Computed values

Sc$_{2}$Zn$_{3}$Ge in No. 69 by PET-MAD-S 1.6 (machine-learned potential) -> volume 17.1 Å³/atom
Co3Ni5 in Cmmm by MEAM (force field) -> bulk modulus 201 GPa